{"compound": "wurtzite InSb", "space_group": "P63mc", "system": "+5.4% shear strain between [1-100] and [0001]", "method": "rev-vdW-DF2", "elastic strain energy [meV per atom]": 4.797, "shear stress [GPa]": 0.779}
{"compound": "ordered Ge0.75Si0.25", "space_group": "Pmma", "system": "-1.5% equibiaxial strain in (010)", "method": "GFN1-xTB (tight binding)", "elastic strain energy [meV per atom]": 4.551, "mean in-plane stress (negative in compression) [GPa]": -1.991}
{"compound": "ordered Sn0.2Si0.3Ge0.5", "space_group": "R3m", "system": "shear strain of +2.25% between the [0001] and [1-100] directions", "method": "PET-OMAD-S (machine-learned potential)", "elastic strain energy [meV per atom]": 0.999, "shear stress [GPa]": 0.574}
{"compound": "SrLaAsS", "space_group": "R3m", "system": "+3.6% shear strain between [11-20] and [0001]", "method": "r²SCAN", "elastic strain energy [meV per atom]": 4.970, "shear stress [GPa]": 1.522}
{"compound": "β-cristobalite SiO2", "space_group": "I-42d", "system": "-2% uniaxial strain along [110]", "method": "PET-MAD-S 1.6+D3(BJ) (machine-learned potential)", "elastic strain energy [meV per atom]": 1.176, "uniaxial stress σ (positive in tension) [GPa]": -1.027}
{"compound": "CaAg2Ge2", "space_group": "I4/mmm", "system": "+2% uniaxial strain parallel to [110]", "method": "PET-MAD-S 1.6 (machine-learned potential)", "elastic strain energy [meV per atom]": 1.456, "uniaxial stress σ (positive in tension) [GPa]": 1.115}
{"compound": "CaZnOS (calcium zinc oxysulfide)", "space_group": "P6_3mc", "system": "ε = +1.5% along [11-20], all other strain components zero", "method": "r²SCAN", "elastic strain energy [meV per atom]": 1.649, "uniaxial stress σ (positive in tension) [GPa]": 2.006}
{"compound": "Ga2Se2Te", "space_group": "I41md", "system": "-4.5% biaxial strain in the (110) plane", "method": "PET-MAD-S 1.6 (machine-learned potential)", "elastic strain energy [meV per atom]": 19.32, "mean in-plane stress (negative in compression) [GPa]": -2.582}
{"compound": "Be2SnSiAs4", "space_group": "I-4", "system": "+1.6% biaxial strain in the (110) plane, other dimensions held", "method": "PET-OMat-S (machine-learned potential)", "elastic strain energy [meV per atom]": 5.475, "mean in-plane stress (negative in compression) [GPa]": 2.489}
{"compound": "LaPbSbO6", "space_group": "P312", "system": "(11-20) biaxial strain, ε∥ = +2%, ε⊥ = 0", "method": "PET-MAD-S 1.6 (machine-learned potential)", "elastic strain energy [meV per atom]": 9.660, "mean in-plane stress (negative in compression) [GPa]": 4.951}
{"compound": "MgCd3SeTe3", "space_group": "P3m1", "system": "+0.75% uniaxial strain parallel to [11-20]", "method": "rMS-RPBEl", "elastic strain energy [meV per atom]": 0.082, "uniaxial stress σ (positive in tension) [GPa]": 0.259}
{"compound": "Zr3S2Se4", "space_group": "P-3m1", "system": "+1% equibiaxial strain in (0001)", "method": "r²SCAN+rVV10", "elastic strain energy [meV per atom]": 2.242, "mean in-plane stress (negative in compression) [GPa]": 1.431}
{"compound": "beta-lead dioxide", "space_group": "P4_2/mnm", "system": "-2.4% equibiaxial strain in (100)", "method": "vdW-DF3-opt1", "elastic strain energy [meV per atom]": 3.422, "mean in-plane stress (negative in compression) [GPa]": -2.480}
{"compound": "beta-gallium(II) sulfide", "space_group": "P6_3/mmc", "system": "+3% uniaxial strain parallel to [11-20]", "method": "SevenNet-0+D3(BJ) (machine-learned potential)", "elastic strain energy [meV per atom]": 3.952, "uniaxial stress σ (positive in tension) [GPa]": 1.974}
{"compound": "WNi4", "space_group": "I4/m", "system": "+1.2% uniaxial strain along [110]", "method": "MEAM (force field)", "elastic strain energy [meV per atom]": 0.915, "uniaxial stress σ (positive in tension) [GPa]": 2.035}
{"compound": "MgZrN2", "space_group": "R-3m", "system": "+2% biaxial strain in the (0001) plane", "method": "MACE-MPA-0+D3(BJ) (machine-learned potential)", "elastic strain energy [meV per atom]": 13.02, "mean in-plane stress (negative in compression) [GPa]": 8.934}
{"compound": "Al3B2As5", "space_group": "Imm2", "system": "(100) biaxial strain, ε∥ = +3%, ε⊥ = 0", "method": "r²SCAN", "elastic strain energy [meV per atom]": 24.69, "mean in-plane stress (negative in compression) [GPa]": 6.514}
{"compound": "Cd3Se2Te", "space_group": "P3m1", "system": "(0001) biaxial strain, ε∥ = +3%, ε⊥ = 0", "method": "bond-order (force field)", "elastic strain energy [meV per atom]": 16.46, "mean in-plane stress (negative in compression) [GPa]": 2.807}
{"compound": "AlAs (aluminum arsenide)", "space_group": "P4_2/mnm", "system": "-3.6% uniaxial strain parallel to [110]", "method": "PET-OMat-S (machine-learned potential)", "elastic strain energy [meV per atom]": 6.866, "uniaxial stress σ (positive in tension) [GPa]": -2.327}
{"compound": "ScGaAlN3", "space_group": "I4mm", "system": "+1.6% uniaxial strain parallel to [001]", "method": "PBEsol", "elastic strain energy [meV per atom]": 1.893, "uniaxial stress σ (positive in tension) [GPa]": 3.974}
{"compound": "Y2AlInO6", "space_group": "Cm", "system": "-3% biaxial strain in the (100) plane, other dimensions held", "method": "r²SCAN", "elastic strain energy [meV per atom]": 30.78, "mean in-plane stress (negative in compression) [GPa]": -13.77}
{"compound": "RbO2Cl", "space_group": "Cmcm", "system": "+1% biaxial strain in the (001) plane, other dimensions held", "method": "r²SCAN+D4", "elastic strain energy [meV per atom]": 0.678, "mean in-plane stress (negative in compression) [GPa]": 0.536}
{"compound": "PbCd3Se2S2", "space_group": "C2", "system": "shear strain of +3% between the [001] and [010] directions", "method": "PBEsol", "elastic strain energy [meV per atom]": 0.873, "shear stress [GPa]": 0.333}
{"compound": "GaAlNP", "space_group": "P3m1", "system": "-1.5% uniaxial strain parallel to [11-20]", "method": "optB88-vdW", "elastic strain energy [meV per atom]": 1.674, "uniaxial stress σ (positive in tension) [GPa]": -2.392}
{"compound": "Sc2InGaN4", "space_group": "P3m1", "system": "-0.8% uniaxial strain along [0001]", "method": "PBEsol", "elastic strain energy [meV per atom]": 0.264, "uniaxial stress σ (positive in tension) [GPa]": -0.615}
{"compound": "Zn3WN4", "space_group": "I-42m", "system": "-1% equibiaxial strain in (100)", "method": "PBEsol", "elastic strain energy [meV per atom]": 1.839, "mean in-plane stress (negative in compression) [GPa]": -1.970}
{"compound": "Mg2Y2LuIn", "space_group": "P-3m1", "system": "-1.5% biaxial strain in the (0001) plane", "method": "PET-OMAD-S (machine-learned potential)", "elastic strain energy [meV per atom]": 4.610, "mean in-plane stress (negative in compression) [GPa]": -1.981}
{"compound": "Mg2SnS3O", "space_group": "Cm", "system": "shear strain of +5.4% between the [001] and [010] directions", "method": "PET-OMAD-S (machine-learned potential)", "elastic strain energy [meV per atom]": 3.341, "shear stress [GPa]": 0.924}
{"compound": "Ba2ZrTiN4", "space_group": "P4mm", "system": "-1.2% equibiaxial strain in (001)", "method": "LDA", "elastic strain energy [meV per atom]": 3.313, "mean in-plane stress (negative in compression) [GPa]": -2.732}
{"compound": "AlB2P2As", "space_group": "I-4m2", "system": "(001) biaxial strain, ε∥ = +2%, ε⊥ = 0", "method": "SevenNet-l3i5 (machine-learned potential)", "elastic strain energy [meV per atom]": 10.34, "mean in-plane stress (negative in compression) [GPa]": 5.265}
{"compound": "ThSi2-type YSi2", "space_group": "I41/amd", "system": "+0.5% biaxial strain in the (001) plane", "method": "PET-OMat-S (machine-learned potential)", "elastic strain energy [meV per atom]": 0.261, "mean in-plane stress (negative in compression) [GPa]": 0.415}
{"compound": "ordered Hf0.5Zr0.5O2", "space_group": "Pmn2_1", "system": "-3% uniaxial strain parallel to [100]", "method": "r²SCAN", "elastic strain energy [meV per atom]": 8.233, "uniaxial stress σ (positive in tension) [GPa]": -8.928}